{"compound": "rhombohedral SrCaSe2", "space_group": "R-3m", "system": "(21-34) surface plane, top layer SrCaSe2, then SrCaSe2", "method": "r²SCAN+rVV10", "perpendicular relaxation of the outermost selenium atoms away from the slab's central plane [angstrom]": 0.03, "perpendicular relaxation of the outermost strontium atoms away from the slab's central plane [angstrom]": -0.04, "perpendicular relaxation of the outermost calcium atoms away from the slab's central plane [angstrom]": -0.24}
{"compound": "orthorhombic Ga5As3Se3", "space_group": "Pmm2", "system": "O replacing As (O_As), Wyckoff position 1c at (0.5, 0, 0.25)", "method": "r²SCAN+rVV10 with HSE06 band edges", "(1+/1-) defect level above the top of the valence band [eV]": 0.62, "(1+/1-) defect level below the bottom of the conduction band [eV]": 0.85}
{"compound": "tetragonal Ba8ZrTi7O24", "space_group": "I4mm", "system": "Ba vacancy (V_Ba) diffusion, ion charge: 2, path: the easiest", "method": "r²SCAN on a learned potential's paths", "migration energy [eV]": 4.55}
{"compound": "farringtonite-type MgCo2(PO4)2", "system": "(011) surface plane, top layer O, then Co, O, P and O, from the bulk band edges", "method": "HSE06", "VBM depth below vacuum [eV]": 7.94}